DFT results

According to PBEsol + non-self-consistent spin-orbit coupling on rescaled r²SCAN geometries, a freestanding 1.15-nm-thick (100)-oriented thin film of zirconium nitride (Fm-3m) (5 atomic layers, 300 K, current along [011]) (remark: not checked against measurements) has a ballistic conductance per unit width of 15.1 G₀/nm, a G_ballistic/A of 1.03 ×10¹⁵ S/m², a Sharvin conductance per unit area relative to the bulk value of 0.902 and a relative conductivity σ/σ_bulk (constant-τ approximation, same τ for both) of 0.798.
At the RPBE on rescaled r²SCAN geometries level, a freestanding 0.22-nm-thick (0001)-oriented thin film of niobium disilicide (P6_222) (1 atomic layer, 300 K, current along [11-20]) (remark: not checked against measurements) shows a ballistic conductance per unit width of 5.09 G₀/nm, a G_ballistic/A of 1.78 ×10¹⁵ S/m², a Sharvin conductance per unit area relative to the bulk value of 5.03, a relative conductivity σ/σ_bulk (constant-τ approximation, same τ for both) of 8.29 and a majority-spin fraction of the ballistic conductance of 52 %.
At the RPBE on rescaled r²SCAN geometries level, a freestanding 0.67-nm-thick (110)-oriented thin film of rhodium (Fm-3m) (5 atomic layers, with 9.8 F atoms/nm² adsorbed in an ordered layer on the top face, 300 K, current along [1-10]) (remark: not checked against measurements; functionals differ widely on its moments) shows a ballistic conductance per unit width of 14.1 G₀/nm, a G_ballistic/A of 1.60 ×10¹⁵ S/m², a Sharvin conductance per unit area relative to the bulk value of 0.710, a relative conductivity σ/σ_bulk (constant-τ approximation, same τ for both) of 0.429 and a ballistic conductance relative to the clean film along the same crystal direction of 0.942.
According to RPBE on rescaled r²SCAN geometries, a freestanding 0.63-nm-thick (110)-oriented thin film of rhodium aluminide (Pm-3m) (3 atomic layers, 300 K, current along [1-10]) (remark: not checked against measurements) has a ballistic conductance per unit width at E − E_F = -0.2 eV of 4.37 G₀/nm, a ballistic conductance per unit width at E − E_F = -0.1 eV of 4.96 G₀/nm, a ballistic conductance per unit width at E − E_F = +0.1 eV of 6.14 G₀/nm and a ballistic conductance per unit width at E − E_F = +0.2 eV of 7.29 G₀/nm.
At the PBEsol on rescaled r²SCAN geometries level, a freestanding 0.59-nm-thick (001)-oriented thin film of niobium arsenide (I4_1md) (4 atomic layers, unlike faces with the top one Nb-terminated, with 8.3 H atoms/nm² adsorbed in an ordered layer on the top face, 300 K, current along the more conductive in-plane <100> axis) (remark: not checked against measurements; functionals differ widely on its moments) shows a ballistic conductance per unit width at E − E_F = -0.2 eV of 4.17 G₀/nm, a ballistic conductance per unit width at E − E_F = -0.1 eV of 5.13 G₀/nm, a ballistic conductance per unit width at E − E_F = +0.1 eV of 4.19 G₀/nm and a ballistic conductance per unit width at E − E_F = +0.2 eV of 2.67 G₀/nm.
At the PBEsol + non-self-consistent spin-orbit coupling on rescaled r²SCAN geometries level, a freestanding 1.95-nm-thick (001)-oriented thin film of molybdenum disilicide (I4/mmm) (15 atomic layers, both faces Si-terminated and cut 1.29 Å above the next Mo layer, 300 K, current along [010]) (remark: not checked against measurements) shows a ballistic conductance per unit width at E − E_F = -0.2 eV of 6.27 G₀/nm, a ballistic conductance per unit width at E − E_F = -0.1 eV of 4.75 G₀/nm, a ballistic conductance per unit width at E − E_F = +0.1 eV of 5.90 G₀/nm and a ballistic conductance per unit width at E − E_F = +0.2 eV of 7.29 G₀/nm.
At the r²SCAN level, a free-standing 0.19 nm thick (0001) film of Pd2Si (P-62m) (1 atomic layer, both faces Pd/Si-terminated and cut 1.75 Å above the next Pd/Si layer, 300 K, current along [1-100]) (remark: not checked against measurements) shows a ballistic conductance per unit width at E − E_F = -0.2 eV of 2.65 G₀/nm, a ballistic conductance per unit width at E − E_F = -0.1 eV of 2.77 G₀/nm, a ballistic conductance per unit width at E − E_F = +0.1 eV of 3.30 G₀/nm and a ballistic conductance per unit width at E − E_F = +0.2 eV of 3.93 G₀/nm.
According to PBEsol + non-self-consistent spin-orbit coupling on rescaled r²SCAN geometries, a freestanding 0.68-nm-thick (110)-oriented thin film of tungsten disilicide (I4/mmm) (3 atomic layers, with 5.6 O atoms/nm² adsorbed in an ordered layer on the top face, 300 K, current along [1-10]) (remark: not checked against measurements) has a ballistic conductance per unit width of 5.83 G₀/nm, a G_ballistic/A of 0.664 ×10¹⁵ S/m², a Sharvin conductance per unit area relative to the bulk value of 5.03, a relative conductivity σ/σ_bulk (constant-τ approximation, same τ for both) of 2.24 and a ballistic conductance relative to the clean film along the same crystal direction of 0.894.
According to r²SCAN, a freestanding 2.97-nm-thick (111)-oriented thin film of niobium (Im-3m) (31 atomic layers, 300 K, current along [10-1]) (remark: not checked against measurements; a slightly lower magnetic state may exist) has a ballistic conductance per unit width of 28.0 G₀/nm, a G_ballistic/A of 0.730 ×10¹⁵ S/m², a Sharvin conductance per unit area relative to the bulk value of 0.395 and a relative conductivity σ/σ_bulk (constant-τ approximation, same τ for both) of 0.177.
At the RPBE on rescaled r²SCAN geometries level, a free-standing 2.32 nm thick (110) film of Ir (Fm-3m) (17 atomic layers, 300 K, current along [1-10]) (remark: not checked against measurements) shows a ballistic conductance per unit width of 46.4 G₀/nm, a G_ballistic/A of 1.54 ×10¹⁵ S/m², a Sharvin conductance per unit area relative to the bulk value of 0.772 and a relative conductivity σ/σ_bulk (constant-τ approximation, same τ for both) of 0.585.
At the r²SCAN level, a freestanding 2.34-nm-thick (010)-oriented thin film of nickel monosilicide (Pnma) (14 atomic layers, 300 K, current along [100]) (remark: not checked against measurements) shows a ballistic conductance per unit width of 17.0 G₀/nm, a G_ballistic/A of 0.564 ×10¹⁵ S/m², a Sharvin conductance per unit area relative to the bulk value of 0.871 and a relative conductivity σ/σ_bulk (constant-τ approximation, same τ for both) of 0.701.
According to PBEsol on rescaled r²SCAN geometries, a freestanding 0.41-nm-thick (100)-oriented thin film of silver (Fm-3m) (2 atomic layers, 300 K, current along [011]) (remark: not checked against measurements) has a ballistic conductance per unit width at E − E_F = -0.2 eV of 5.19 G₀/nm, a ballistic conductance per unit width at E − E_F = -0.1 eV of 5.31 G₀/nm, a ballistic conductance per unit width at E − E_F = +0.1 eV of 5.52 G₀/nm and a ballistic conductance per unit width at E − E_F = +0.2 eV of 5.62 G₀/nm.
According to RPBE on rescaled r²SCAN geometries, a freestanding 3.13-nm-thick (100)-oriented thin film of ruthenium aluminide (Pm-3m) (21 atomic layers, both faces Al-terminated, 300 K, current along [011]) (remark: not checked against measurements) has a ballistic conductance per unit width at E − E_F = -0.2 eV of 54.2 G₀/nm, a ballistic conductance per unit width at E − E_F = -0.1 eV of 50.0 G₀/nm, a ballistic conductance per unit width at E − E_F = +0.1 eV of 39.9 G₀/nm and a ballistic conductance per unit width at E − E_F = +0.2 eV of 33.7 G₀/nm.
According to r²SCAN, a freestanding 1.77-nm-thick (10-10)-oriented thin film of tungsten carbide (P-6m2) (14 atomic layers, unlike faces with the top one C-terminated, 300 K, current along [0001]) (remark: not checked against measurements; magnetic here, unlike the bulk, perhaps spuriously; functionals differ widely on its moments; another spin state competes) has a ballistic conductance per unit width at E − E_F = -0.2 eV of 11.5 G₀/nm, a ballistic conductance per unit width at E − E_F = -0.1 eV of 11.0 G₀/nm, a ballistic conductance per unit width at E − E_F = +0.1 eV of 10.0 G₀/nm and a ballistic conductance per unit width at E − E_F = +0.2 eV of 10.3 G₀/nm.
At the RPBE on rescaled r²SCAN geometries level, a freestanding 0.42-nm-thick (100)-oriented thin film of titanium nitride (Fm-3m) (2 atomic layers, 300 K, current along [011]) (remark: not checked against measurements) shows a ballistic conductance per unit width at E − E_F = -0.2 eV of 6.90 G₀/nm, a ballistic conductance per unit width at E − E_F = -0.1 eV of 6.54 G₀/nm, a ballistic conductance per unit width at E − E_F = +0.1 eV of 8.95 G₀/nm and a ballistic conductance per unit width at E − E_F = +0.2 eV of 9.85 G₀/nm.
At the RPBE on rescaled r²SCAN geometries level, a freestanding 0.22-nm-thick (100)-oriented thin film of cobalt monosilicide (P2_13) (4 atomic layers, both faces Co/Si-terminated and cut 0.87 Å above the next Co/Si layer, 300 K, current along the more conductive in-plane <100> axis) (remark: not checked against measurements; the relaxation wasn't fully converged; functionals differ widely on its moments) shows a ballistic conductance per unit width at E − E_F = -0.2 eV of 3.06 G₀/nm, a ballistic conductance per unit width at E − E_F = -0.1 eV of 2.43 G₀/nm, a ballistic conductance per unit width at E − E_F = +0.1 eV of 3.63 G₀/nm and a ballistic conductance per unit width at E − E_F = +0.2 eV of 3.14 G₀/nm.
At the RPBE on rescaled r²SCAN geometries level, a freestanding 0.91-nm-thick (010)-oriented thin film of titanium monosilicide (Pnma) (5 atomic layers, 300 K, current along [100]) (remark: not checked against measurements; very sensitive to the Fermi level) shows a ballistic conductance per unit width at E − E_F = -0.2 eV of 3.52 G₀/nm, a ballistic conductance per unit width at E − E_F = -0.1 eV of 2.99 G₀/nm, a ballistic conductance per unit width at E − E_F = +0.1 eV of 3.30 G₀/nm and a ballistic conductance per unit width at E − E_F = +0.2 eV of 4.46 G₀/nm.
According to r²SCAN, a freestanding 1.1-nm-thick (100)-oriented thin film of molybdenum (Im-3m) (7 atomic layers, 300 K, current along [011]) (remark: not checked against measurements; magnetic here, unlike the bulk, perhaps spuriously; functionals differ widely on its moments) has a ballistic conductance per unit width at E − E_F = -0.2 eV of 13.5 G₀/nm, a ballistic conductance per unit width at E − E_F = -0.1 eV of 12.2 G₀/nm, a ballistic conductance per unit width at E − E_F = +0.1 eV of 14.1 G₀/nm and a ballistic conductance per unit width at E − E_F = +0.2 eV of 14.6 G₀/nm.
At the RPBE on rescaled r²SCAN geometries level, a free-standing 1.29 nm thick (100) film of NiAl (Pm-3m) (9 atomic layers, both faces Al-terminated, with 6.1 O atoms/nm² adsorbed in an ordered layer on the top face, 300 K, current along [010]) (remark: not checked against measurements) shows a ballistic conductance per unit width at E − E_F = -0.2 eV of 13.5 G₀/nm, a ballistic conductance per unit width at E − E_F = -0.1 eV of 13.6 G₀/nm, a ballistic conductance per unit width at E − E_F = +0.1 eV of 14.4 G₀/nm and a ballistic conductance per unit width at E − E_F = +0.2 eV of 14.6 G₀/nm.
According to r²SCAN, a freestanding 1.71-nm-thick (100)-oriented thin film of PtAl (P2_13) (14 atomic layers, both faces Al/Pt-terminated and cut 0.92 Å above the next Al/Pt layer, 300 K, current along the less conductive in-plane <100> axis) (remark: not checked against measurements) has a ballistic conductance per unit width of 4.80 G₀/nm, a G_ballistic/A of 0.218 ×10¹⁵ S/m², a Sharvin conductance per unit area relative to the bulk value of 1.08 and a relative conductivity σ/σ_bulk (constant-τ approximation, same τ for both) of 0.990.
According to GGA-PBEsol, a freestanding 2.94-nm-thick (100)-oriented thin film of platinum (Fm-3m) (15 atomic layers, 300 K, current along [001]) (remark: not checked against measurements) has a ballistic conductance per unit width at E − E_F = -0.2 eV of 70.3 G₀/nm, a ballistic conductance per unit width at E − E_F = -0.1 eV of 69.6 G₀/nm, a ballistic conductance per unit width at E − E_F = +0.1 eV of 55.1 G₀/nm and a ballistic conductance per unit width at E − E_F = +0.2 eV of 47.8 G₀/nm.
According to PBEsol + non-self-consistent spin-orbit coupling on rescaled r²SCAN geometries, a freestanding 0.8-nm-thick (0001)-oriented thin film of molybdenum phosphide (P-6m2) (5 atomic layers, both faces Mo-terminated, with 5.5 Cl atoms/nm² adsorbed in an ordered layer on the top face, 300 K, current along [11-20]) (remark: not checked against measurements; the adsorbed atoms are so close that they probably repel and overlap) has a ballistic conductance per unit width at E − E_F = -0.2 eV of 8.18 G₀/nm, a ballistic conductance per unit width at E − E_F = -0.1 eV of 8.10 G₀/nm, a ballistic conductance per unit width at E − E_F = +0.1 eV of 5.83 G₀/nm and a ballistic conductance per unit width at E − E_F = +0.2 eV of 5.52 G₀/nm.
According to PBEsol + non-self-consistent spin-orbit coupling on rescaled r²SCAN geometries, a free-standing 0.43 nm thick (110) film of Mo3Si (Pm-3n) (5 atomic layers, both faces Si-terminated, 300 K, current along [1-10]) (remark: not checked against measurements) has a ballistic conductance per unit width at E − E_F = -0.2 eV of 4.85 G₀/nm, a ballistic conductance per unit width at E − E_F = -0.1 eV of 4.38 G₀/nm, a ballistic conductance per unit width at E − E_F = +0.1 eV of 3.38 G₀/nm and a ballistic conductance per unit width at E − E_F = +0.2 eV of 3.66 G₀/nm.
At the PBEsol on rescaled r²SCAN geometries level, a freestanding 0.69-nm-thick (111)-oriented thin film of aluminum (Fm-3m) (3 atomic layers, with 7.3 N atoms/nm² adsorbed in an ordered layer on the top face, 300 K, current along [10-1]) (remark: not checked against measurements) shows a ballistic conductance per unit width of 7.65 G₀/nm, a G_ballistic/A of 0.852 ×10¹⁵ S/m², a Sharvin conductance per unit area relative to the bulk value of 0.585, a relative conductivity σ/σ_bulk (constant-τ approximation, same τ for both) of 0.374 and a ballistic conductance relative to the clean film along the same crystal direction of 0.692.
According to PBEsol on rescaled r²SCAN geometries, a freestanding 1.84-nm-thick (110)-oriented thin film of copper dialuminide (I4/mcm) (17 atomic layers, both faces Al-terminated and cut 1.35 Å above the next Al layer, 300 K, current along [001]) (remark: not checked against measurements) has a ballistic conductance per unit width of 20.6 G₀/nm, a G_ballistic/A of 0.869 ×10¹⁵ S/m², a Sharvin conductance per unit area relative to the bulk value of 0.760 and a relative conductivity σ/σ_bulk (constant-τ approximation, same τ for both) of 0.579.
According to RPBE on rescaled r²SCAN geometries, a freestanding 3.07-nm-thick (111)-oriented thin film of scandium trialuminide (Pm-3m) (13 atomic layers, 300 K, current along [1-21]) (remark: not checked against measurements) has a ballistic conductance per unit width of 14.6 G₀/nm, a G_ballistic/A of 0.365 ×10¹⁵ S/m², a Sharvin conductance per unit area relative to the bulk value of 0.657 and a relative conductivity σ/σ_bulk (constant-τ approximation, same τ for both) of 0.471.
At the RPBE on rescaled r²SCAN geometries level, a freestanding 1.24-nm-thick (100)-oriented thin film of cobalt disilicide (Fm-3m) (9 atomic layers, both faces Si-terminated, with 7.1 F atoms/nm² adsorbed in an ordered layer on the top face, 300 K, current along [001]) (remark: not checked against measurements) shows a ballistic conductance per unit width of 12.3 G₀/nm, a G_ballistic/A of 0.758 ×10¹⁵ S/m², a Sharvin conductance per unit area relative to the bulk value of 0.962, a relative conductivity σ/σ_bulk (constant-τ approximation, same τ for both) of 0.729 and a ballistic conductance relative to the clean film along the same crystal direction of 0.827.
According to PBEsol + non-self-consistent spin-orbit coupling on rescaled r²SCAN geometries, a freestanding 1.08-nm-thick (111)-oriented thin film of rhodium silicide (P2_13) (16 atomic layers, unlike faces with the top one Rh-terminated and cut 0.81 Å above the next Si layer, 300 K, current along [1-21]) (remark: not checked against measurements) has a ballistic conductance per unit width of 2.82 G₀/nm, a G_ballistic/A of 0.202 ×10¹⁵ S/m², a Sharvin conductance per unit area relative to the bulk value of 2.03 and a relative conductivity σ/σ_bulk (constant-τ approximation, same τ for both) of 0.956.
At the PBEsol + non-self-consistent spin-orbit coupling on rescaled r²SCAN geometries level, a freestanding 3.1-nm-thick (111)-oriented thin film of gold (Fm-3m) (13 atomic layers, 300 K, current along [10-1]) (remark: not checked against measurements) shows a ballistic conductance per unit width of 36.3 G₀/nm, a G_ballistic/A of 0.917 ×10¹⁵ S/m², a Sharvin conductance per unit area relative to the bulk value of 1.00 and a relative conductivity σ/σ_bulk (constant-τ approximation, same τ for both) of 0.944.
According to PBEsol on rescaled r²SCAN geometries, a freestanding 0.23-nm-thick (10-10)-oriented thin film of ruthenium (P6_3/mmc) (2 atomic layers, both faces Ru-terminated and cut 0.78 Å above the next layer, 300 K, current along [1-210]) (remark: not checked against measurements; the relaxation wasn't fully converged) has a ballistic conductance per unit width of 6.97 G₀/nm, a G_ballistic/A of 2.32 ×10¹⁵ S/m², a Sharvin conductance per unit area relative to the bulk value of 1.58, a relative conductivity σ/σ_bulk (constant-τ approximation, same τ for both) of 1.33 and a majority-spin fraction of the ballistic conductance of 41 %.
At the RPBE on rescaled r²SCAN geometries level, a freestanding 0.64-nm-thick (001)-oriented thin film of titanium disilicide (Fddd) (with a the shortest axis and c the longest, 3 atomic layers, 300 K, current along [1-10]) (remark: not checked against measurements) shows a ballistic conductance per unit width at E − E_F = -0.2 eV of 4.42 G₀/nm, a ballistic conductance per unit width at E − E_F = -0.1 eV of 4.40 G₀/nm, a ballistic conductance per unit width at E − E_F = +0.1 eV of 5.22 G₀/nm and a ballistic conductance per unit width at E − E_F = +0.2 eV of 5.14 G₀/nm.
At the PBEsol + non-self-consistent spin-orbit coupling on rescaled r²SCAN geometries level, a free-standing 0.52 nm thick (100) film of TaAs (I41md) (3 atomic layers, 300 K, current along [010]) (remark: not checked against measurements; very sensitive to the Fermi level) shows a ballistic conductance per unit width at E − E_F = -0.2 eV of 2.98 G₀/nm, a ballistic conductance per unit width at E − E_F = -0.1 eV of 3.21 G₀/nm, a ballistic conductance per unit width at E − E_F = +0.1 eV of 2.04 G₀/nm and a ballistic conductance per unit width at E − E_F = +0.2 eV of 2.27 G₀/nm.